TlBiO2 (P4mm, No. 99) by HSE06 hybrid DFT -> energy of formation -0.86 eV per atom
Cs3InGe3Cl12 (R3m, No. 160) by r2SCAN+rVV10 -> energy of formation -1.54 eV per atom